DFT results

When MnTaWO$_{6}$ [P4$_{2}$nm] is calculated with r²SCAN, the avg. spin mag. moment per Mn (own + induced) is 4.79 μ_B and the avg. spin mag. moment per W (own + induced) is 0.94 μ_B.